the study of adsorption in HSE06 (starting from r2SCAN+rVV10's structures) run on ZnBeTe2 (space group I-42d), (110) surface, slab: large finished: N2 adsorption energy (HSE06) = -0.15 eV, H2O adsorption energy (HSE06) = -1.01 eV, ΔEad(N2) − ΔEad(H2O) from hybrid DFT (HSE06) = 0.85 eV